When La2Pt6Sn [No. 12] is calculated with DFT (r2SCAN), the product of resistivity and electron mean free path along the least favourable axis is 28.0 ×10⁻¹⁶ Ω m².
When SnAs3Te6 [No. 11] is calculated with r²SCAN+rVV10, the product of resistivity and electron mean free path along the least favourable axis is 197 ×10⁻¹⁶ Ω m².
When CaRhPdGe2 [I-4m2] is calculated with DFT (r2SCAN), the product of resistivity and electron mean free path along the least favourable axis is 15.8 ×10⁻¹⁶ Ω m².
We ran DFT (r2SCAN) on Mg2Ni3Sn3 [No. 193] and found that its product of resistivity and electron mean free path along the least favourable axis is 13.2 ×10⁻¹⁶ Ω m².
We ran DFT (r2SCAN) on IrCu2Al4 [Cmmm] and found that its product of resistivity and electron mean free path along the least favourable axis is 20.9 ×10⁻¹⁶ Ω m².
We ran DFT (r2SCAN) on Ta4GeB3 [No. 194] and found that its product of resistivity and electron mean free path along the least favourable axis is 20.6 ×10⁻¹⁶ Ω m².
We ran DFT (r2SCAN) on LaMgGe2 [No. 141] and found that its product of resistivity and electron mean free path along the least favourable axis is 60.9 ×10⁻¹⁶ Ω m².
We ran DFT (r2SCAN) on Ta2Pt9Cu [No. 123] and found that its product of resistivity and electron mean free path along the least favourable axis is 24.3 ×10⁻¹⁶ Ω m².